Simulation summary

compound  space group  method  mean atomic volume [Å³/atom]
Lu2PbI2  R-3m  BEEF-vdW  37.1
scandium indium aluminum oxide (ScInAl2O6)  #164  HSE06  10.6